Computed values

Within PBEsol ΔSCF on r²SCAN+rVV10 geometries, a C atom (in C10H10LaO3; bonded to H and 2 C; C-C 1.38 to 1.49 Å) of the adsorbed product of the step O-La(C5H5)2* + O3 → O-La(C5H5)(C5H5O3)* (earlier: LaCp3 binds at O-H and loses Cp as CpH) on (101)-oriented α-cristobalite SiO2 with a single-silanol surface concentration of 4.9 × 10¹⁴ cm⁻² (surface concentration Γ = 0.61 nm⁻²) (remark: its lab check passed, but had no case like this; the product may have lower forms; less sure, as electrons probably drifted into a level that the hole pulls down) is found to have a C 1s binding energy (referenced to the vacuum level of the adsorbate-free surface, calibrated to one measured line) of 288.73 eV.